Calculated properties

amorphous InGaZnO4 (cooled at 270 K/ps), O atom (neighbours In at 2.09 Å (which has 3 O), In at 2.09 Å (6 O), In at 2.12 Å (6 O); 2.88 Å from the defect) at an O vacancy holding one H (charge 0; as H on metal; the missing O was bonded to 1 In, 1 Ga and 2 Zn; nearest metals Ga at 1.9 Å, Zn at 2.4 Å, Zn at 2.5 Å, In at 2.9 Å and Ga at 3.4 Å)
functional: HSE06 on r²SCAN geometries
remark: not checked against measurements; a learned potential made the glass; this form is never the stable one in HSE06
isotropic hyperfine interaction constant of the ¹⁷O nucleus: -51.3 MHz
smallest-magnitude ¹⁷O A-tensor principal component: -40.0 MHz
intermediate-magnitude principal value of the ¹⁷O hyperfine tensor: -40.5 MHz
principal ¹⁷O HFCC (largest in magnitude): -73.3 MHz